Computed values

## Si(111)-2×2 with adatoms plus rest atoms, clean, surface Si atom (bonded to 2 Si, and to In of the adsorbate; 0.8 Å above the adsorbate-free surface's top heavy atom) beside reacted InMe3 (split into CH3In (on Si) and 2 × CH3 (on Si)), adsorbate coverage of 0.65 per nm²
r2SCAN+rVV10 results
remark: the real surface's full reconstruction is left out; other products may be lower
shortest bond length Si-Si: 2.48 Å
longest bond length Si-Si: 2.55 Å
bond length Si-In (to the adsorbate): 2.59 Å